Formula; Space group; Case; Method; Calculated band gap [eV]
YTi4Cu3O12; Im-3; -0.8% uniaxial strain along [111]; PBEsol; 0.00